According to DFT (r2SCAN), pyrostilpnite Ag3SbS3 has an isochoric specific heat at 298 K of 0.304 J/(g K).
At the r2SCAN+U level, MnAlO(PO4) (P21/c) shows an isochoric specific heat at 298 K of 0.674 J/(g K).
According to r2SCAN+rVV10, antifluorite Rb2O has an isochoric specific heat at 298 K of 0.384 J/(g K).
At the r2SCAN+rVV10 level, GdFe(CN)6·4H2O (Cmcm) shows an isochoric specific heat at 298 K of 0.887 J/(g K).
At the DFT (r2SCAN) level, chalcopyrite ZnSnN2 shows an isochoric specific heat at 298 K of 0.356 J/(g K).
At the DFT (r2SCAN) level, ordered In0.5Al0.5P (P-4m2) shows an isochoric specific heat at 298 K of 0.423 J/(g K).
At the r2SCAN+U level, VO (Pmmn) shows an isochoric specific heat at 298 K of 0.584 J/(g K).
At the r2SCAN+U level, Mn3O2F4 (P42/mnm) shows an isochoric specific heat at 298 K of 0.670 J/(g K).
At the r2SCAN+rVV10 level, Ca6TeSe5 (C2/m) shows an isochoric specific heat at 298 K of 0.374 J/(g K).
According to DFT (r2SCAN), hafnon (HfSiO4) has an isochoric specific heat at 298 K of 0.367 J/(g K).
According to r2SCAN+U, MgCoCr4O8 (I-4m2) has an isochoric specific heat at 298 K of 0.595 J/(g K).
At the r2SCAN+rVV10 level, C4H12O14P2Zn (P-1) shows an isochoric specific heat at 298 K of 0.917 J/(g K).
According to r2SCAN+rVV10, MgTe (Fm-3m) has an isochoric specific heat at 298 K of 0.316 J/(g K).
At the DFT (r2SCAN) level, CaMg2Se3 (Immm) shows an isochoric specific heat at 298 K of 0.436 J/(g K).
According to DFT (r2SCAN), LiZn(CO3)(OH) (Pmn21) has an isochoric specific heat at 298 K of 0.799 J/(g K).
According to r2SCAN+U, Ba2Fe2Ti4O13 (C2/m) has an isochoric specific heat at 298 K of 0.514 J/(g K).
At the r2SCAN+U level, Sr2Ni(SeO3)3 (P-1) shows an isochoric specific heat at 298 K of 0.475 J/(g K).
According to DFT (r2SCAN), Sr(N3)2 (Fddd) has an isochoric specific heat at 298 K of 0.689 J/(g K).
At the r2SCAN+U level, Mn2VF6 (P42/mnm) shows an isochoric specific heat at 298 K of 0.707 J/(g K).
At the DFT (r2SCAN) level, Y3NbO7 (C2221) shows an isochoric specific heat at 298 K of 0.459 J/(g K).
According to r2SCAN+rVV10, PtGeS3 (C2/m) has an isochoric specific heat at 298 K of 0.300 J/(g K).
At the DFT (r2SCAN) level, Gd4Zr3O12 (P1) shows an isochoric specific heat at 298 K of 0.345 J/(g K).
According to DFT (r2SCAN), GeSiON2 (P21) has an isochoric specific heat at 298 K of 0.520 J/(g K).
According to r2SCAN+U, Mn2(PO4)Cl (Pna21) has an isochoric specific heat at 298 K of 0.612 J/(g K).